{"compound": "TS1 of GeH(SiH3)2-SiH3 + H2O (Ge–Si scission, NH3-assisted, aqueous, SiGe cluster model)", "system": "3 further explicit waters, etchant at 1 mol/L, direct path with no adduct; at this point: Ge-O forms, Ge-Si breaks and H transfer", "method": "ωB97M-V/SMD//B3LYP-D4", "Ge-Si Wiberg bond order (bond to the leaving group)": 0.49, "intrinsic atomic orbital charge on the central Ge [e]": 0.34, "intrinsic atomic orbital charge on the leaving Si [e]": -0.04, "Ge-O Wiberg bond order (forming bond)": 0.56}
{"compound": "third TS for oxidizing the Ge-Si bond of the GeHF2-SiH3 model of SiGe with H2O2 in aqueous solution", "system": "3 further explicit waters, etchant at 1 mol/L, multistep oxidation; at this point: Ge-O forms, O-O breaks and 2 H transfers", "method": "ωB97M-V/SMD//B3LYP-D4", "Ge-Si Wiberg bond order (bond to the leaving group)": 0.22, "intrinsic atomic orbital charge on the central Ge [e]": 0.78, "intrinsic atomic orbital charge on the leaving Si [e]": 0.92, "Ge-O Wiberg bond order (forming bond)": 0.19}